r2SCAN+rVV10 run on hydroxylated m-HfO2(-111) surface with terminal OH, bridging OH and H2O coverages of 2.3, 2.3 and 2.3 nm⁻², surface Hf atom (bonded to 6 O, and to S of the adsorbate; 1.9 Å below the adsorbate-free surface's top heavy atom) beside reacted H2S (split into SH (on Hf) and H (on O)), coverage 0.76 per nm² (remark: other products may be lower) finished: minimum bond distance r_min(Hf–O) = 2.02 angstrom, longest Hf–O bond length = 2.69 angstrom, d(Hf–S_ads) = 2.67 angstrom